Calculated properties

amorphous gallium-zinc oxide (5:1 Ga:Zn), O atom (bonded to 2 Ga; to 3 Ga without the defect; 2.68 Å from the defect) at an O vacancy holding one H (charge +1; as H on metal; the missing O was bonded to 3 Ga; nearest metals Ga at 1.8 Å, Ga at 2.3 Å, Ga at 3.1 Å, Zn at 3.1 Å and Ga at 3.5 Å); DFT (r2SCAN) (remark: not checked against measurements; a learned potential made the glass; without the cell's charged background, about 0.2 eV higher per unit of positive charge; with the core hole its sign may differ); initial-state chemical shift of the O 1s binding energy from its mean in the defect-free film -0.57 eV; O 1s BE shift (initial state only, same atom, defective minus pristine) -0.22 eV
amorphous In-Ga-Zn-O (In:Ga:Zn = 5:1:6), O atom (bonded to 1 In, 1 Ga and 2 Zn; 3.08 Å from the defect) at an O vacancy with one H 2.7 Å away (charge -1; as H on metal; the missing O was bonded to 1 In and 3 Zn; the metals nearest to the vacant site are Zn at 1.6 Å, Zn at 1.8 Å, In at 2.0 Å, Zn at 2.2 Å and Zn at 3.1 Å); DFT (r2SCAN) (remark: not checked against measurements; a learned potential made the glass; it may ionize in a larger cell; metals trap two of the electrons, and in HSE06 such forms are almost never as stable as charge +1; without the cell's charged background, about 0.2 eV higher per unit of positive charge; with the core hole its sign may differ); initial-state chemical shift of the O 1s binding energy from its mean in the defect-free film -0.09 eV; O 1s BE shift (initial state only, same atom, defective minus pristine) -0.29 eV
amorphous indium-gallium oxide (1:1 In:Ga), O atom (bonded to 1 In and 2 Ga; 3.72 Å from the defect) at interstitial H (charge -1; as a hydroxyl; nearest metals Ga at 2.4 Å, Ga at 2.6 Å, Ga at 2.6 Å, In at 2.7 Å and In at 3.4 Å); DFT (r2SCAN) (remark: not checked against measurements; a learned potential made the glass; metals trap two of the electrons, and in HSE06 such forms are almost never as stable as charge +1; without the cell's charged background, about 0.2 eV higher per unit of positive charge; with the core hole its sign may differ); initial-state chemical shift of the O 1s binding energy from its mean in the defect-free film -0.02 eV; O 1s BE shift (initial state only, same atom, defective minus pristine) 0.15 eV
amorphous Ga-Zn oxide (Ga:Zn = 1:1), O atom (bonded to 2 Ga and 1 Zn; 3.71 Å from the defect) at interstitial H (charge +1; as a hydroxyl; nearest metals Zn at 2.2 Å, Ga at 2.3 Å, Zn at 2.4 Å, Zn at 2.6 Å and Ga at 2.6 Å); DFT (r2SCAN) (remark: not checked against measurements; a learned potential made the glass; without the cell's charged background, about 0.2 eV higher per unit of positive charge; with the core hole its sign may differ); initial-state chemical shift of the O 1s binding energy from its mean in the defect-free film 0.35 eV; O 1s BE shift (initial state only, same atom, defective minus pristine) 0.11 eV
amorphous In-Ga-Zn oxide (In:Ga:Zn = 10:1:1), O atom (bonded to 4 In; 3.38 Å from the defect) at interstitial H (charge +1; as a hydroxyl; nearest metals In at 2.4 Å, In at 2.6 Å, In at 2.7 Å, In at 2.8 Å and In at 3.1 Å); DFT (r2SCAN) (remark: not checked against measurements; a learned potential made the glass; without the cell's charged background, about 0.2 eV higher per unit of positive charge; with the core hole its sign may differ); initial-state chemical shift of the O 1s binding energy from its mean in the defect-free film 0.04 eV; O 1s BE shift (initial state only, same atom, defective minus pristine) 0.02 eV
amorphous In-Ga-Zn-O (In:Ga:Zn = 1:3:2), O atom (bonded to 2 Ga and 1 Zn; 3.87 Å from the defect) at an O vacancy (charge +2; the missing O was bonded to 3 Ga; nearest metals Ga at 1.9 Å, Ga at 2.1 Å, Ga at 2.4 Å, Ga at 3.3 Å and Ga at 3.3 Å); DFT (r2SCAN) (remark: not checked against measurements; a learned potential made the glass; includes a lasting rearrangement of the glass; without the cell's charged background, about 0.2 eV higher per unit of positive charge; with the core hole its sign may differ); initial-state chemical shift of the O 1s binding energy from its mean in the defect-free film -0.04 eV; O 1s BE shift (initial state only, same atom, defective minus pristine) -0.56 eV
amorphous In-Ga-Zn-O (In:Ga:Zn = 2:3:1), O atom (bonded to 2 Ga and 1 Zn; 3.11 Å from the defect) at interstitial H (charge +1; as a hydroxyl; nearest metals Ga at 2.3 Å, Zn at 2.5 Å, In at 2.6 Å, Ga at 3.0 Å and In at 3.2 Å); DFT (r2SCAN) (remark: not checked against measurements; a learned potential made the glass; without the cell's charged background, about 0.2 eV higher per unit of positive charge; with the core hole its sign may differ); initial-state chemical shift of the O 1s binding energy from its mean in the defect-free film 0.27 eV; O 1s BE shift (initial state only, same atom, defective minus pristine) -0.02 eV
a-Ga<sub>2</sub>O<sub>3</sub>, O atom (bonded to 3 Ga; to 4 Ga without the defect; 1.76 Å from the defect) at interstitial H (charge -1; as a hydroxyl; nearest metals Ga at 2.3 Å, Ga at 2.3 Å, Ga at 2.4 Å, Ga at 2.5 Å and Ga at 2.9 Å); DFT (r2SCAN) (remark: not checked against measurements; a learned potential made the glass; metals trap two of the electrons; includes a lasting rearrangement of the glass; without the cell's charged background, about 0.2 eV higher per unit of positive charge; with the core hole its sign may differ); initial-state chemical shift of the O 1s binding energy from its mean in the defect-free film -0.16 eV; O 1s BE shift (initial state only, same atom, defective minus pristine) 0.09 eV
amorphous indium-gallium oxide (2:1 In:Ga), O atom (bonded to 2 In and 1 Ga; 2.89 Å from the defect) at an O vacancy holding one H (charge +1; as H on metal; the missing O was bonded to 1 In and 2 Ga; nearest metals Ga at 1.8 Å, Ga at 2.0 Å, In at 2.6 Å, In at 3.3 Å and In at 3.3 Å); DFT (r2SCAN) (remark: not checked against measurements; a learned potential made the glass; without the cell's charged background, about 0.2 eV higher per unit of positive charge; with the core hole its sign may differ); initial-state chemical shift of the O 1s binding energy from its mean in the defect-free film -0.14 eV; O 1s BE shift (initial state only, same atom, defective minus pristine) 0.13 eV
amorphous In-Ga-Zn-O (In:Ga:Zn = 2:1:3), O atom (of a hydroxyl; neighbours Zn at 1.98 Å (which has 4 O), In at 2.17 Å (6 O), Zn at 2.19 Å (5 O); H at 1.013 Å; 1.01 Å from the defect) at interstitial H (charge +1; as a hydroxyl; nearest metals Zn at 2.4 Å, Zn at 2.5 Å, In at 2.5 Å, Ga at 2.7 Å and In at 2.7 Å); DFT (r2SCAN) (remark: not checked against measurements; a learned potential made the glass; includes a lasting rearrangement of the glass; without the cell's charged background, about 0.2 eV higher per unit of positive charge; with the core hole its sign may differ); initial-state chemical shift of the O 1s binding energy from its mean in the defect-free film 0.14 eV; O 1s BE shift (initial state only, same atom, defective minus pristine) 0.36 eV
amorphous indium-gallium oxide (3:1 In:Ga), O atom (bonded to 3 In and 1 Ga; 3.83 Å from the defect) at interstitial H (charge +1; as a hydroxyl; nearest metals In at 2.4 Å, In at 2.6 Å, Ga at 2.8 Å, In at 2.8 Å and In at 3.0 Å); DFT (r2SCAN) (remark: not checked against measurements; a learned potential made the glass; includes a lasting rearrangement of the glass; without the cell's charged background, about 0.2 eV higher per unit of positive charge; with the core hole its sign may differ); initial-state chemical shift of the O 1s binding energy from its mean in the defect-free film 0.59 eV; O 1s BE shift (initial state only, same atom, defective minus pristine) 0.03 eV
amorphous InGaZnO4 (cooled at 3 K/ps), O atom (bonded to 1 In and 2 Ga; 2.55 Å from the defect) at an O vacancy with one H 3.6 Å away (charge -1; as H on metal; the missing O was bonded to 2 In and 1 Zn; the metals nearest to the vacant site are Zn at 1.4 Å, Ga at 1.5 Å, In at 2.4 Å, Zn at 2.9 Å and Zn at 3.5 Å); DFT (r2SCAN) (remark: not checked against measurements; a learned potential made the glass; metals trap two of the electrons, and in HSE06 such forms are almost never as stable as charge +1; without the cell's charged background, about 0.2 eV higher per unit of positive charge; with the core hole its sign may differ); initial-state chemical shift of the O 1s binding energy from its mean in the defect-free film -0.18 eV; O 1s BE shift (initial state only, same atom, defective minus pristine) 0.09 eV
amorphous Ga-Zn oxide (Ga:Zn = 2:1), O atom (bonded to 2 Ga and 1 Zn; to 2 Ga and 2 Zn without the defect; 2.99 Å from the defect) at an O vacancy (charge 0; the missing O was bonded to 2 Ga and 1 Zn; nearest metals Ga at 1.4 Å, Ga at 1.6 Å, Zn at 2.4 Å, Ga at 3.1 Å and Ga at 3.3 Å); DFT (r2SCAN) (remark: not checked against measurements; a learned potential made the glass; with the core hole its sign may differ); initial-state chemical shift of the O 1s binding energy from its mean in the defect-free film -0.63 eV; O 1s BE shift (initial state only, same atom, defective minus pristine) -0.21 eV
amorphous In-Ga-Zn-O (In:Ga:Zn = 3:2:1), O atom (bonded to 1 In and 2 Ga; to 2 In and 2 Ga without the defect; 2.85 Å from the defect) at an O vacancy (charge +2; the missing O was bonded to 1 In, 1 Ga and 2 Zn; nearest metals Ga at 2.3 Å, Zn at 2.3 Å, Zn at 2.5 Å, In at 2.6 Å and Zn at 3.1 Å); DFT (r2SCAN) (remark: not checked against measurements; a learned potential made the glass; without the cell's charged background, about 0.2 eV higher per unit of positive charge; with the core hole its sign may differ); initial-state chemical shift of the O 1s binding energy from its mean in the defect-free film 0.44 eV; O 1s BE shift (initial state only, same atom, defective minus pristine) 0.08 eV
amorphous indium-zinc oxide (1:2 In:Zn), O atom (bonded to 2 In and 2 Zn; 3.27 Å from the defect) at an O vacancy (charge 0; the missing O was bonded to 4 Zn; nearest metals Zn at 1.6 Å, Zn at 1.7 Å, Zn at 1.8 Å, Zn at 2.4 Å and Zn at 3.4 Å); DFT (r2SCAN) (remark: not checked against measurements; a learned potential made the glass; with the core hole its sign may differ); initial-state chemical shift of the O 1s binding energy from its mean in the defect-free film 0.07 eV; O 1s BE shift (initial state only, same atom, defective minus pristine) -0.10 eV
amorphous gallium-zinc oxide (1:2 Ga:Zn), O atom (bonded to 2 Ga and 1 Zn; 3.64 Å from the defect) at an O vacancy (charge 0; the missing O was bonded to 4 Zn; nearest metals Zn at 1.4 Å, Zn at 1.4 Å, Zn at 1.7 Å, Zn at 3.1 Å and Zn at 3.4 Å); DFT (r2SCAN) (remark: not checked against measurements; a learned potential made the glass; with the core hole its sign may differ); initial-state chemical shift of the O 1s binding energy from its mean in the defect-free film -0.11 eV; O 1s BE shift (initial state only, same atom, defective minus pristine) -0.14 eV
amorphous indium-zinc oxide (2:1 In:Zn), O atom (bonded to 4 In; 3.39 Å from the defect) at an O vacancy (charge +2; the missing O was bonded to 3 In and 1 Zn; nearest metals In at 2.0 Å, Zn at 2.4 Å, In at 2.5 Å, In at 2.6 Å and Zn at 3.2 Å); DFT (r2SCAN) (remark: not checked against measurements; a learned potential made the glass; without the cell's charged background, about 0.2 eV higher per unit of positive charge; with the core hole its sign may differ); initial-state chemical shift of the O 1s binding energy from its mean in the defect-free film -0.01 eV; O 1s BE shift (initial state only, same atom, defective minus pristine) -0.37 eV
amorphous indium-gallium oxide (1:5 In:Ga), O atom (bonded to 3 Ga; 3.61 Å from the defect) at an O vacancy (charge 0; the missing O was bonded to 1 In and 2 Ga; nearest metals In at 1.8 Å, Ga at 1.8 Å, Ga at 3.0 Å, Ga at 3.1 Å and Ga at 3.5 Å); DFT (r2SCAN) (remark: not checked against measurements; a learned potential made the glass; with the core hole its sign may differ); initial-state chemical shift of the O 1s binding energy from its mean in the defect-free film 0.25 eV; O 1s BE shift (initial state only, same atom, defective minus pristine) -0.05 eV
amorphous gallium-zinc oxide (1:5 Ga:Zn), O atom (bonded to 4 Zn; 2.97 Å from the defect) at an O vacancy (charge +2; the missing O was bonded to 1 Ga and 2 Zn; nearest metals Ga at 1.8 Å, Zn at 2.1 Å, Zn at 2.5 Å, Zn at 3.2 Å and Zn at 3.6 Å); DFT (r2SCAN) (remark: not checked against measurements; a learned potential made the glass; without the cell's charged background, about 0.2 eV higher per unit of positive charge; with the core hole its sign may differ); initial-state chemical shift of the O 1s binding energy from its mean in the defect-free film 0.24 eV; O 1s BE shift (initial state only, same atom, defective minus pristine) 0.50 eV
amorphous In-Ga-Zn-O (In:Ga:Zn = 1:2:1), O atom (bonded to 1 In, 1 Ga and 1 Zn; to 1 In, 1 Ga and 2 Zn without the defect; 3.92 Å from the defect) at interstitial H (charge -1; as a hydroxyl; nearest metals Zn at 2.3 Å, Zn at 2.4 Å, Ga at 2.6 Å, Zn at 2.8 Å and Ga at 3.1 Å); DFT (r2SCAN) (remark: not checked against measurements; a learned potential made the glass; metals trap two of the electrons, and in HSE06 such forms are almost never as stable as charge +1; without the cell's charged background, about 0.2 eV higher per unit of positive charge; with the core hole its sign may differ); initial-state chemical shift of the O 1s binding energy from its mean in the defect-free film -0.13 eV; O 1s BE shift (initial state only, same atom, defective minus pristine) -0.25 eV
amorphous In-Zn oxide (In:Zn = 1:3), O atom (bonded to 4 Zn; 3.24 Å from the defect) at an O vacancy with one H 2.4 Å away (charge -1; as H on metal; the missing O was bonded to 1 In and 3 Zn; the metals nearest to the vacant site are In at 1.7 Å, Zn at 1.8 Å, Zn at 2.0 Å, Zn at 2.3 Å and In at 3.3 Å); DFT (r2SCAN) (remark: not checked against measurements; a learned potential made the glass; it may ionize in a larger cell; metals trap two of the electrons, and in HSE06 such forms are almost never as stable as charge +1; without the cell's charged background, about 0.2 eV higher per unit of positive charge; with the core hole its sign may differ); initial-state chemical shift of the O 1s binding energy from its mean in the defect-free film 0.08 eV; O 1s BE shift (initial state only, same atom, defective minus pristine) 0.09 eV
a-In<sub>2</sub>O<sub>3</sub>, O atom (bonded to 4 In; 2.79 Å from the defect) at an O vacancy (charge 0; the missing O was bonded to 4 In; nearest metals In at 1.7 Å, In at 2.0 Å, In at 2.3 Å, In at 2.7 Å and In at 3.4 Å); DFT (r2SCAN) (remark: not checked against measurements; a learned potential made the glass; with the core hole its sign may differ); initial-state chemical shift of the O 1s binding energy from its mean in the defect-free film 0.60 eV; O 1s BE shift (initial state only, same atom, defective minus pristine) 0.06 eV
amorphous In-Ga-Zn-O (In:Ga:Zn = 2:1:2), O atom (bonded to 1 In, 1 Ga and 2 Zn; 3.80 Å from the defect) at interstitial H (charge +1; as a hydroxyl; nearest metals Zn at 2.5 Å, Zn at 2.5 Å, Ga at 2.5 Å, In at 2.7 Å and In at 3.2 Å); DFT (r2SCAN) (remark: not checked against measurements; a learned potential made the glass; without the cell's charged background, about 0.2 eV higher per unit of positive charge; with the core hole its sign may differ); initial-state chemical shift of the O 1s binding energy from its mean in the defect-free film 0.40 eV; O 1s BE shift (initial state only, same atom, defective minus pristine) 0.05 eV
amorphous In-Ga-Zn-O (In:Ga:Zn = 5:1:3), O atom (bonded to 2 In and 2 Zn; 3.56 Å from the defect) at an O vacancy (charge 0; the missing O was bonded to 3 In and 1 Zn; nearest metals Zn at 1.7 Å, In at 2.0 Å, In at 2.2 Å, In at 2.8 Å and Zn at 3.0 Å); DFT (r2SCAN) (remark: not checked against measurements; a learned potential made the glass; it may ionize in a larger cell; with the core hole its sign may differ); initial-state chemical shift of the O 1s binding energy from its mean in the defect-free film 0.03 eV; O 1s BE shift (initial state only, same atom, defective minus pristine) -0.10 eV